Cl occupying the oxygen site in a-InGaZnO₄ cooled from the melt at 270 K/ps, at an O site originally bonded to Zn at 1.89 Å, Zn at 1.95 Å, Zn at 2.10 Å, In at 2.17 Å / HSE06 (remark: a learned potential made the glass; not checked against measurements; one site in one model; includes a lasting rearrangement of the glass) / reaction energy for filling the oxygen vacancy with ½Cl₂ (charge state 0 → +1, Fermi level at the CBM, negative if favorable) -2.44 eV / reaction energy for filling the oxygen vacancy with ½Cl₂ (charge state +2 → +1, Fermi level at the CBM, negative if favorable) -3.05 eV
Cl on O's site in amorphous In-Ga-Zn oxide (In:Ga:Zn = 2:3:1), at an O site originally bonded to Ga at 1.88 Å, Ga at 2.02 Å, Zn at 2.12 Å, In at 2.22 Å / HSE06 (relaxed in HSE06) (remark: a learned potential made the glass; not checked against measurements; one site in one model) / reaction energy for filling the oxygen vacancy with ½Cl₂ (charge state 0 → +1, Fermi level at the CBM, negative if favorable) -1.40 eV / reaction energy for filling the oxygen vacancy with ½Cl₂ (charge state +2 → +1, Fermi level at the CBM, negative if favorable) -1.08 eV
F on O's site in amorphous In-Ga-Zn oxide (In:Ga:Zn = 1:4:1), at an O site originally bonded to Ga at 1.85 Å, Ga at 1.90 Å, Ga at 2.13 Å, Zn at 2.20 Å / HSE06 (remark: a learned potential made the glass; not checked against measurements; one site in one model) / reaction energy for filling the oxygen vacancy with ½F₂ (charge state 0 → +1, Fermi level at the CBM, negative if favorable) -4.25 eV / reaction energy for filling the oxygen vacancy with ½F₂ (charge state +2 → +1, Fermi level at the CBM, negative if favorable) -4.43 eV
chlorine-on-oxygen substitutional defect in amorphous indium-gallium-zinc oxide (In:Ga:Zn molar ratio of 1:1:2), at an O site originally bonded to Zn at 1.94 Å, Zn at 2.00 Å, In at 2.12 Å, Ga at 2.14 Å / HISS (remark: a learned potential made the glass; not checked against measurements; one site in one model) / reaction energy for filling the oxygen vacancy with ½Cl₂ (charge state 0 → +1, Fermi level at the CBM, negative if favorable) -1.40 eV / reaction energy for filling the oxygen vacancy with ½Cl₂ (charge state +2 → +1, Fermi level at the CBM, negative if favorable) -3.23 eV
Cl on O's site in amorphous In-Zn oxide (In:Zn = 2:1), at an O site originally bonded to Zn at 2.07 Å, Zn at 2.10 Å, In at 2.17 Å, In at 2.32 Å / DD-PBE0 (remark: a learned potential made the glass; not checked against measurements; one site in one model) / reaction energy for filling the oxygen vacancy with ½Cl₂ (charge state +2 → +1, Fermi level at the CBM, negative if favorable) -1.95 eV
N on O's site in amorphous In2O3, mean over sites / HISS (remark: a learned potential made the glass; not checked against measurements, and a related check on crystals missed; the sites that gave a value needn't be typical) / reaction energy for filling the oxygen vacancy with ½N₂ (charge state 0 → -1, Fermi level at the CBM, negative if favorable) 0.47 eV / reaction energy for filling the oxygen vacancy with ½N₂ (charge state +2 → -1, Fermi level at the CBM, negative if favorable) 0.94 eV
fluorine-on-oxygen substitutional defect in amorphous indium-gallium-zinc oxide (In:Ga:Zn molar ratio of 1:3:6), at an O site originally bonded to Ga at 1.85 Å, Zn at 1.96 Å, Zn at 2.05 Å, In at 2.63 Å / HSE06 (remark: a learned potential made the glass; not checked against measurements; one site in one model) / reaction energy for filling the oxygen vacancy with ½F₂ (charge state 0 → +1, Fermi level at the CBM, negative if favorable) -4.14 eV / reaction energy for filling the oxygen vacancy with ½F₂ (charge state +2 → +1, Fermi level at the CBM, negative if favorable) -4.13 eV
F_O in amorphous In-Zn oxide (In:Zn = 1:2), at an O site originally bonded to Zn at 1.95 Å, Zn at 1.98 Å, In at 2.17 Å, In at 2.28 Å / HSE06 (relaxed in HSE06) (remark: a learned potential made the glass; not checked against measurements; one site in one model) / reaction energy for filling the oxygen vacancy with ½F₂ (charge state 0 → +1, Fermi level at the CBM, negative if favorable) -4.78 eV / reaction energy for filling the oxygen vacancy with ½F₂ (charge state +2 → +1, Fermi level at the CBM, negative if favorable) -2.88 eV
F_O in amorphous In-Ga oxide (In:Ga = 2:1), at an O site originally bonded to Ga at 1.86 Å, Ga at 1.94 Å, In at 2.26 Å / r²SCAN (remark: a learned potential made the glass; not checked against measurements; one site in one model) / reaction energy for filling the oxygen vacancy with ½F₂ (charge state 0 → +1, Fermi level at the CBM, negative if favorable) -5.58 eV / reaction energy for filling the oxygen vacancy with ½F₂ (charge state +2 → +1, Fermi level at the CBM, negative if favorable) -3.80 eV
fluorine-on-oxygen substitutional defect in amorphous indium-gallium-zinc oxide (In:Ga:Zn molar ratio of 5:1:6), mean over sites / DD-PBE0 (remark: a learned potential made the glass; not checked against measurements; the sites that gave a value needn't be typical) / reaction energy for filling the oxygen vacancy with ½F₂ (charge state +2 → +1, Fermi level at the CBM, negative if favorable) -4.52 eV
F on O's site in amorphous Ga2O3, at an O site originally bonded to Ga at 1.86 Å, Ga at 1.94 Å, Ga at 2.05 Å, Ga at 2.08 Å / HISS (remark: a learned potential made the glass; not checked against measurements; one site in one model; a lower form of another sort isn't counted) / reaction energy for filling the oxygen vacancy with ½F₂ (charge state 0 → +1, Fermi level at the CBM, negative if favorable) -3.27 eV / reaction energy for filling the oxygen vacancy with ½F₂ (charge state +2 → +1, Fermi level at the CBM, negative if favorable) -4.89 eV
nitrogen-on-oxygen substitutional defect in amorphous indium-gallium-zinc oxide (In:Ga:Zn molar ratio of 2:1:1), at an O site originally bonded to Ga at 1.86 Å, Ga at 1.88 Å, Zn at 2.10 Å, In at 2.14 Å / DD-PBE0 (remark: a learned potential made the glass; not checked against measurements, and a related check on crystals missed; one site in one model) / reaction energy for filling the oxygen vacancy with ½N₂ (charge state 0 → -1, Fermi level at the CBM, negative if favorable) -0.91 eV / reaction energy for filling the oxygen vacancy with ½N₂ (charge state +2 → -1, Fermi level at the CBM, negative if favorable) -1.84 eV
N_O in amorphous Ga-Zn oxide (Ga:Zn = 1:1), at an O site originally bonded to Ga at 1.91 Å, Zn at 1.98 Å, Zn at 2.00 Å, Zn at 2.02 Å / HISS (remark: a learned potential made the glass; not checked against measurements, and a related check on crystals missed; one site in one model) / reaction energy for filling the oxygen vacancy with ½N₂ (charge state 0 → -1, Fermi level at the CBM, negative if favorable) -0.98 eV / reaction energy for filling the oxygen vacancy with ½N₂ (charge state +2 → -1, Fermi level at the CBM, negative if favorable) -0.70 eV
fluorine-on-oxygen substitutional defect in amorphous indium-gallium-zinc oxide (In:Ga:Zn molar ratio of 3:2:1), at an O site originally bonded to Ga at 1.85 Å, Ga at 1.88 Å, In at 2.20 Å / DD-PBE0 (remark: a learned potential made the glass; not checked against measurements; one site in one model) / reaction energy for filling the oxygen vacancy with ½F₂ (charge state 0 → +1, Fermi level at the CBM, negative if favorable) -4.42 eV / reaction energy for filling the oxygen vacancy with ½F₂ (charge state +2 → +1, Fermi level at the CBM, negative if favorable) -4.41 eV
fluorine-on-oxygen substitutional defect in amorphous indium-gallium-zinc oxide (In:Ga:Zn molar ratio of 3:1:1), at an O site originally bonded to Ga at 1.85 Å, Ga at 1.95 Å, In at 2.16 Å / HISS (remark: a learned potential made the glass; not checked against measurements; one site in one model) / reaction energy for filling the oxygen vacancy with ½F₂ (charge state 0 → +1, Fermi level at the CBM, negative if favorable) -5.78 eV / reaction energy for filling the oxygen vacancy with ½F₂ (charge state +2 → +1, Fermi level at the CBM, negative if favorable) -3.74 eV
Cl_O in amorphous In-Zn oxide (In:Zn = 1:1), at an O site originally bonded to Zn at 1.95 Å, In at 2.05 Å, In at 2.11 Å / r²SCAN (remark: a learned potential made the glass; not checked against measurements; one site in one model; includes a lasting rearrangement of the glass) / reaction energy for filling the oxygen vacancy with ½Cl₂ (charge state 0 → +1, Fermi level at the CBM, negative if favorable) -2.34 eV / reaction energy for filling the oxygen vacancy with ½Cl₂ (charge state +2 → +1, Fermi level at the CBM, negative if favorable) -1.84 eV
N on O's site in amorphous In-Ga-Zn oxide (In:Ga:Zn = 2:1:2), at an O site originally bonded to Ga at 1.80 Å, Zn at 1.96 Å, In at 2.10 Å / HISS (remark: a learned potential made the glass; not checked against measurements, and a related check on crystals missed; one site in one model) / reaction energy for filling the oxygen vacancy with ½N₂ (charge state 0 → -1, Fermi level at the CBM, negative if favorable) 0.33 eV / reaction energy for filling the oxygen vacancy with ½N₂ (charge state +2 → -1, Fermi level at the CBM, negative if favorable) -1.04 eV
Cl_O in amorphous In-Ga oxide (In:Ga = 1:2), at an O site originally bonded to Ga at 1.79 Å, Ga at 1.83 Å / HISS (remark: a learned potential made the glass; not checked against measurements; one site in one model) / reaction energy for filling the oxygen vacancy with ½Cl₂ (charge state 0 → +1, Fermi level at the CBM, negative if favorable) -0.09 eV / reaction energy for filling the oxygen vacancy with ½Cl₂ (charge state +2 → +1, Fermi level at the CBM, negative if favorable) -3.37 eV
F on O's site in amorphous In-Zn oxide (In:Zn = 1:3), at an O site originally bonded to Zn at 2.02 Å, In at 2.11 Å, In at 2.11 Å, In at 2.45 Å / DD-PBE0 (remark: a learned potential made the glass; not checked against measurements; one site in one model) / reaction energy for filling the oxygen vacancy with ½F₂ (charge state 0 → +1, Fermi level at the CBM, negative if favorable) -4.36 eV / reaction energy for filling the oxygen vacancy with ½F₂ (charge state +2 → +1, Fermi level at the CBM, negative if favorable) -4.04 eV
F_O in amorphous In-Ga oxide (In:Ga = 1:5), at an O site originally bonded to Ga at 1.84 Å, Ga at 1.84 Å, Ga at 1.92 Å / r²SCAN (remark: a learned potential made the glass; not checked against measurements; one site in one model) / reaction energy for filling the oxygen vacancy with ½F₂ (charge state 0 → +1, Fermi level at the CBM, negative if favorable) -3.85 eV / reaction energy for filling the oxygen vacancy with ½F₂ (charge state +2 → +1, Fermi level at the CBM, negative if favorable) -4.97 eV
F_O in amorphous In-Zn oxide (In:Zn = 1:5), at an O site originally bonded to Zn at 1.95 Å, Zn at 1.96 Å, Zn at 1.96 Å, Zn at 2.01 Å / HSE06 (relaxed in HSE06) (remark: a learned potential made the glass; not checked against measurements; one site in one model) / reaction energy for filling the oxygen vacancy with ½F₂ (charge state 0 → +1, Fermi level at the CBM, negative if favorable) -4.44 eV / reaction energy for filling the oxygen vacancy with ½F₂ (charge state +2 → +1, Fermi level at the CBM, negative if favorable) -3.80 eV
F_O in amorphous Ga-Zn oxide (Ga:Zn = 5:1), at an O site originally bonded to Ga at 1.87 Å, Ga at 1.93 Å, Ga at 1.95 Å / HISS (remark: a learned potential made the glass; not checked against measurements; one site in one model; includes a lasting rearrangement of the glass) / reaction energy for filling the oxygen vacancy with ½F₂ (charge state 0 → +1, Fermi level at the CBM, negative if favorable) -4.11 eV / reaction energy for filling the oxygen vacancy with ½F₂ (charge state +2 → +1, Fermi level at the CBM, negative if favorable) -5.59 eV
F_O in amorphous Ga-Zn oxide (Ga:Zn = 1:5), at an O site originally bonded to Ga at 1.82 Å, Ga at 1.84 Å, Zn at 1.98 Å / r²SCAN (remark: a learned potential made the glass; not checked against measurements; one site in one model) / reaction energy for filling the oxygen vacancy with ½F₂ (charge state 0 → +1, Fermi level at the CBM, negative if favorable) -4.54 eV / reaction energy for filling the oxygen vacancy with ½F₂ (charge state +2 → +1, Fermi level at the CBM, negative if favorable) -4.31 eV
Cl_O in amorphous Ga-Zn oxide (Ga:Zn = 1:2), at an O site originally bonded to Ga at 1.92 Å, Zn at 1.96 Å, Zn at 1.99 Å, Zn at 2.09 Å / r²SCAN (remark: a learned potential made the glass; not checked against measurements; one site in one model; includes a lasting rearrangement of the glass) / reaction energy for filling the oxygen vacancy with ½Cl₂ (charge state 0 → +1, Fermi level at the CBM, negative if favorable) -1.96 eV / reaction energy for filling the oxygen vacancy with ½Cl₂ (charge state +2 → +1, Fermi level at the CBM, negative if favorable) -2.24 eV